First-principles data

Calculations on Rb3InI4 in Cmmm with PET-OMat-S (machine-learned potential) yield a polycrystalline shear modulus in the Voigt-Reuss-Hill approximation of 4.86 GPa, a Young's modulus (Voigt–Reuss–Hill average) of 12.63 GPa, an isotropic Poisson ratio (VRH) of 0.300, a polycrystalline longitudinal sound velocity of 2.165 km s⁻¹, a polycrystalline transverse sound velocity of 1.157 km s⁻¹ and an elastic Debye temperature θD of 104.3 K.

Calculations on Na2YBiTe4 in P2/m with DFT (LDA) (remark: doubtful) yield a directionally averaged hole effective mass (harmonic mean) of 0.364 mₑ.

Calculations on tetragonal ordered SrS0.25Se0.75 in No. 123 with MGGAC yield a calculated VBM–CBM gap of 3.11 eV.

Calculations on rhombohedral PbMgC2O6 in No. 148 (on the lattice of BaMgC2O6) with HISS yield a lowest zone-center optical phonon frequency (negative if imaginary) of 72.93 cm-1.

Calculations on orthorhombic ZrV3C2N2 in No. 47 with DFT-PBEsol yield a near-Fermi-level density of states (DOS, window half-width ≈ 0.2 eV) of 0.577 states/eV per atom, a polycrystalline shear modulus in the Voigt-Reuss-Hill approximation of 186.1 GPa, a Young's modulus (Voigt–Reuss–Hill average) of 463.0 GPa, an isotropic Poisson ratio (VRH) of 0.244, a polycrystalline longitudinal sound velocity of 9.226 km s⁻¹ and a polycrystalline transverse sound velocity of 5.370 km s⁻¹.

Calculations on Mn2FeHf3Sb6 in P-31m with DFT-r2SCAN yield a magnetic moment per atom of 0.97 μB per atom.

With mBEEF, we obtain for cubic RhNiCu2 in No. 225 (on the lattice of RhNiZn2) a magnetic moment per atom of 0.34 μB per atom.

With DFT-PBEsol, we obtain for orthorhombic ordered Hf0.75Ti0.25O2 in No. 71 (on the lattice of Hf3SiO8) a calculated VBM–CBM gap of 2.83 eV.

With DFT-HSE06, we obtain for sinoite (Si2N2O) (-1.5% uniaxial strain along [001]) a calculated VBM–CBM gap of 6.67 eV.

With DFT-PBEsol, we obtain for cubic LiYPdSi in No. 216 a B0 of 104 GPa.

With DFT-r2SCAN, we obtain for rhombohedral Ca3Zn3BiSb2H3 in No. 146 a calculated direct band gap of 1.708 eV.

Calculations on tetragonal BaPtIn5 in No. 123 with DFT-HSE06 yield a volume of 26.3 Å³/atom.